First-principles data

Task: estimate the EAM (force field) result for CoNi5Cu10 (Cmmm).
Answer: shear modulus (Hill average) 66.63 GPa, Young's modulus (Hill average) 170.5 GPa, highest zone-centre vibration of the computed cell 295.8 cm⁻¹, energy of mixing from Ni3Cu5 and Co3Cu5 in the Fmmm structure 0.229 meV/atom, Poisson's ratio (Hill average) 0.279 and longitudinal speed of sound in a polycrystal 4.937 km/s